We ran r²SCAN on RuCu4Al5 (C2/m) and found that its average Ru-site bond length (10 nearest neighbors) is 2.554 Å. When In3Al5Cu4Ru2 (C2) is calculated with GGA-PBEsol, the average Ru-site bond length (10 nearest neighbors) is 2.667 Å. We ran r²SCAN on NiRu3Ge4 (Pm) and found that its average Ru-site bond length (10 nearest neighbors) is 2.692 Å.